DFT results

1. reconstructed bare β-Si3N4(0001), one impact of a neutral 5 eV O atom, incident along the normal, aimed at a point 0.1 Å from the highest Si atom, on a line that passes 0.10 Å from Si 0.6 Å below the top and 1.66 Å from N at the top, slab at 0 K, at the moment of the greatest force on the projectile: RPBE on r2SCAN geometries (remark: not checked against measurements; one trajectory, not a mean) potential energy (relative to the slab at rest and the projectile far away) 3.75 eV
2. HfO2(-111) (monoclinic, clean surface), one impact of a neutral 25 eV He atom, impacting along the normal, in-plane distances 0.80 Å from O (1.2 Å below the top) and 1.59 Å from Hf (1.2 Å below the top), at 0 K, when the force on the projectile peaks: r2SCAN+rVV10 on r2SCAN geometries (remark: not checked against measurements; one trajectory, not a mean) potential energy (relative to the slab at rest and the projectile far away) 16.05 eV
3. α-cristobalite SiO2(101) slab with 4.9 OCH3 per nm² on its surface, one impact of a neutral 50 eV Ar atom, incident along the normal, on a line that passes 2.00 Å from H 1.9 Å above the top and 1.51 Å from H 0.6 Å above the top, slab at 0 K, at the moment of the greatest force on the projectile: PBEsol on r2SCAN geometries (remark: not checked against measurements; one trajectory, not a mean) potential energy (relative to the slab at rest and the projectile far away) 26.11 eV
4. bare Mo(110), one impact of a neutral 50 eV Ar atom, incident along the normal, aimed at a point 0.1 Å from the middle of the widest gap between the top atoms, on a line that passes 1.56 Å from Mo at the top and 1.72 Å from Mo at the top, slab at 0 K, at the moment of the greatest force on the projectile: PBEsol on r2SCAN geometries (remark: not checked against measurements; one trajectory, not a mean) potential energy (relative to the slab at rest and the projectile far away) 26.75 eV
5. freestanding graphene, one impact of a neutral 50 eV Ar atom, target at 0 K, bombarded at 75° to the normal, line of incidence 1.77 and 1.39 Å from two C atoms in the top surface plane, when the incident particle experiences the largest force: r2SCAN+rVV10 on r2SCAN geometries (remark: not checked against measurements; one trajectory, not a mean) potential energy (relative to the slab at rest and the projectile far away) 3.00 eV
6. clean Si(100)-p(2×2) with buckled dimers, one impact of a neutral 75 eV Ar atom, 0° incidence, aimed 0.1 Å from the midpoint of the widest opening between the uppermost atoms, line of flight 2.00 Å from a Si atom lying 1.4 Å beneath the top and 0.10 Å from another Si atom lying 2.7 Å beneath the top, T_slab = 0 K, at the force maximum on the projectile: PBEsol on r2SCAN geometries (remark: not checked against measurements; one trajectory, not a mean) potential energy (relative to the slab at rest and the projectile far away) 32.82 eV
7. unterminated amorphous InGaZnO4, one impact of a neutral 25 eV Ar atom, impacting along the normal, in-plane distances 1.57 Å from Ga (1.9 Å below the top) and 1.76 Å from O (2.2 Å below the top), at 0 K, when the force on the projectile peaks: r2SCAN+rVV10 on r2SCAN geometries (remark: not checked against measurements; one trajectory, not a mean; a learned potential made the glass) potential energy (relative to the slab at rest and the projectile far away) 4.93 eV
8. monolayer of WSe2, one impact of a neutral 15 eV Ar atom, incident along the normal, on a line that passes 0.51 Å from Se at the top and 1.48 Å from W 1.7 Å below the top, slab at 0 K, at the moment of the greatest force on the projectile: HSE06 on r2SCAN geometries (remark: not checked against measurements; one trajectory, not a mean) potential energy (relative to the slab at rest and the projectile far away) 9.73 eV
9. reconstructed amorphous Al2O3 with F, one impact of a neutral 15 eV Ar atom, impact along the surface normal, aimed at 0.1 Å from the centre of the broadest gap between the top-lying atoms, b = 0.39 Å relative to Al 1.4 Å below the top and b = 1.55 Å relative to O 0.9 Å below the top, slab at 0 K, at the peak of the force on the projectile: RPBE on r2SCAN geometries (remark: not checked against measurements; one trajectory, not a mean; a learned potential made the glass) potential energy (relative to the slab at rest and the projectile far away) 9.94 eV
10. bare GaN(10-10), one impact of a neutral 15 eV Ar atom, incident along the normal, aimed at a point 0.1 Å from the middle of the widest gap between the top atoms, on a line that passes 1.64 Å from N at the top and 1.73 Å from Ga 0.3 Å below the top, slab at 0 K, at the moment of the greatest force on the projectile: PBEsol on r2SCAN geometries (remark: not checked against measurements; one trajectory, not a mean) potential energy (relative to the slab at rest and the projectile far away) 9.32 eV
11. pristine aluminum (111) surface, one impact of a neutral 25 eV Ar atom, normal incidence, aimed 0.1 Å from the topmost Al atom, impact parameters 0.10 Å to top-layer Al and 1.54 Å to Al lying 2.5 Å below the top, slab temperature 0 K, at maximum force on the projectile: PBEsol on r2SCAN geometries (remark: not checked against measurements; one trajectory, not a mean) potential energy (relative to the slab at rest and the projectile far away) 11.03 eV
12. free monolayer of h-BN, one impact of a neutral 25 eV Ar atom, incident along the normal, on a line that passes 0.08 Å from N at the top and 1.38 Å from B at the top, slab at 0 K, at the moment of the greatest force on the projectile: r2SCAN+rVV10 on r2SCAN geometries (remark: not checked against measurements; one trajectory, not a mean) potential energy (relative to the slab at rest and the projectile far away) 9.97 eV
13. Cl/Cu(111) with 9.1 Cl per nm² added to the bare surface, one impact of a neutral 35 eV Ar atom, 0° incidence, aimed 0.1 Å from the midpoint of the widest opening between the uppermost atoms, line of flight 0.09 Å from a Cu atom lying 0.5 Å beneath the top and 1.39 Å from another Cu atom lying 2.5 Å beneath the top, T_slab = 0 K, at the force maximum on the projectile: r2SCAN+rVV10 on r2SCAN geometries (remark: not checked against measurements; one trajectory, not a mean) potential energy (relative to the slab at rest and the projectile far away) 22.64 eV
14. 1L-WS2, one impact of a neutral 25 eV Ar atom, perpendicular impact 0.1 Å from the topmost atom (S), trajectory 0.10 Å from S at the top and 1.73 Å from W at −1.6 Å relative to the top, substrate T = 0 K, at the time of greatest force on the projectile: r2SCAN+rVV10 on r2SCAN geometries (remark: not checked against measurements; one trajectory, not a mean) potential energy (relative to the slab at rest and the projectile far away) 12.52 eV
15. Si0.5Ge0.5(100)-(2×1):Cl surface with one Cl bonded to each dimer atom, one impact of a neutral 50 eV Ar atom, incident at 75° from the normal, on a line that passes 1.96 Å from Cl 2.0 Å above the top and 1.78 Å from Cl 1.9 Å above the top, slab at 0 K, at the moment of the greatest force on the projectile: DFT (r2SCAN) (remark: not checked against measurements; one trajectory, not a mean) potential energy (relative to the slab at rest and the projectile far away) 2.86 eV